First-principles data

NH2/H-terminated AlN(10-10) (one NH2 per surface Al, one H per surface N), reaction N-H* + N-Ti(NH2)3* → (N)2Ti(NH2)2* + NH3 (condensation; following N-H* + TiCl4 → N-TiCl3* + HCl and then N-TiCl3* + NH3 → N-TiCl2(NH2)* + HCl and then N-TiCl2(NH2)* + NH3 → N-TiCl(NH2)2* + HCl and then N-TiCl(NH2)2* + NH3 → N-Ti(NH2)3* + HCl; the grafted Ti is bonded to one NH and one NH2 of the surface), 0.93 nm² cell
functional: HSE06-D3(BJ)//r2SCAN+rVV10
remark: not checked against measurements; the path ends above the lowest product, and the step's own rise may be far lower
overall barrier height including desorption, max(E_j − E_i) over all states i and later states j: 0.82 eV

hydroxylated rutile-SnO2(110) carrying 4.7 terminal OH nm⁻² and 4.7 bridging OH nm⁻², reaction O-H* + Sn(OtBu)4 → O-Sn(OtBu)3* + tBuOH (first ligand exchange), 1.29 nm² cell
functional: RPBE//r2SCAN+rVV10
remark: r2SCAN+rVV10 missed its lab check on barriers; no saddle was found; sensitive to the slab's thickness; the path ends above the lowest product, and the step's own rise may be far lower
energetic span δE, max(E_j − E_i) with state j after state i, desorption included: 2.00 eV